First-principles data

GLLB-SC predicts that monoclinic ScGa2AlSe6 in Cm (pressurized to 3 GPa) has a calculated min. direct gap of 1.902 eV. EAM (force field) gives Fe2Co3Ni in Cm a lowest q = 0 optical phonon frequency ν_opt (minus sign if imaginary) of 59.61 cm-1. r²SCAN predicts that HfZrTi2Si4 in Pm has an average DOS within approximately ±0.2 eV of the Fermi level of 0.249 states/eV per atom. LDA+U predicts that rhombohedral FeBr3 in R-3 (+2.4% equibiaxial strain in (0001)) has a magnetization M of 0.00 μB per atom. r²SCAN predicts that a sheet of Sn2SSe3 has an electron affinity χ of 5.30 eV. HSE03 predicts that hexagonal AlSbO4 in P63mc has a calculated min. direct gap of 4.093 eV. GGA-PBEsol gives monoclinic InAlB2Sb4 in Cm (-3% equibiaxial strain in (001)) a cell volume per atom of 23.7 A^3/atom. SCAN predicts that tetragonal Ga5P2As2Sb in I-4m2 (remark: doubtful: it includes the strain energy of another functional's geometry) has a formation enthalpy of -0.33 eV/atom.